We ran DFT (r2SCAN) on I replacing Te (I_Te) (site 1 of 3) in a sheet of Ta2Te3 (1 in 18) and found that its DOS near EF (about ±0.4 eV) is 0.302 states/eV per atom.
When a neutral vacancy on the Pt sublattice (V_Pt) (site 3 of 3) in tetragonal PdPt5 [P4/mmm] (24-atom cell) is calculated with DFT-PBEsol, the DOS near EF (about ±0.4 eV) is 1.501 states/eV per atom.
When triclinic Co2Cu6NiPt7 [P1] is calculated with DFT-PBEsol, the V/N is 12.9 Å^3/atom.
We ran DFT-PBEsol on a monoclinic Br4HgTl2(001) slab [C2/m] (22.2 Å film) and found that its conduction band minimum below the vacuum level is 3.87 eV.
We ran DFT (LDA) on a tetragonal IrPt8(001) slab [I4/mmm] (7.8 Å film) and found that its workfunction is 5.81 eV.
We ran HSE03 on the (110) surface of MoGaO4 [I41md] (9.2 Å film) and found that its largest local spin magnetic moment μ_spin is 0.916 μB.
We ran hybrid DFT (HSE06) on a neutral vacancy on the Ca sublattice (V_Ca) in tetragonal Al3Ca2Pt4Si [P-4m2] (30-atom cell) and found that its DOS near EF (about ±0.4 eV) is 0.368 states/eV per atom.
When tetragonal Pd2TiZn3 [P4mm] is calculated with PBEsol+DMFT, the long-time d-shell moment in the paramagnet (maximum over sites) is 0.481 μB and the maximum instantaneous local moment of a d shell is 1.757 μB.
We ran DFT-PBEsol on Mg substituting for In in HoAg2In [Fm-3m] (1 in 8) (remark: doubtful: the cells may be in different spin or electronic states, so their differences needn't come from the stated change) and found that its DOS near EF (about ±0.4 eV) is 1.475 states/eV per atom and its spin polarization near EF is -69.29 %.
We ran SevenNet-0 (machine-learned potential) on F replacing N (F_N) in pyrite-type palladium pernitride [Pa-3] (1 in 32) and found that its substitution energy E_sub is -0.73 eV.
When a tetragonal cesium uranate(100) slab [I4/mmm] (10.9 Å film) is calculated with hybrid DFT (HSE06), the nearest-neighbor distance averaged over all atoms is 2.307 Å, the film thickness (nucleus to nucleus) is 8.927 Å and the separation of the closest pair of atoms is 1.828 Å.
When a neutral vacancy on the Pt sublattice (V_Pt) (site 1 of 3) in tetragonal AuLa2Pt4Sn3 [P-4m2] (30-atom cell, from the pure elements) is calculated with DFT (r2SCAN) (remark: doubtful: it includes the strain energy of another functional's geometry), the E_f is 0.61 eV.
We ran hybrid DFT (HSE06) on permingeatite (Cu3SbSe4) and found that its DOS near EF (about ±0.4 eV) is 0.051 states/eV per atom.
When Cl replacing P (Cl_P) in rhombohedral GeP3Se4Y8 [R-3m] (1 in 6) is calculated with MACE-MPA-0 (machine-learned potential), the substitution energy E_sub is 0.68 eV.
We ran DFT-PBEsol on Y6AsSe5 [C2/m] and found that its bulk elastic modulus is 85 GPa.
When a neutral Ge antisite on the Zn site (Ge_Zn) in cubic GeRh2Zn [Fm-3m] (32-atom cell, from the pure elements) is calculated with hybrid DFT (HSE06) (remark: doubtful: it includes the strain energy of another functional's geometry), the E_f is 1.13 eV.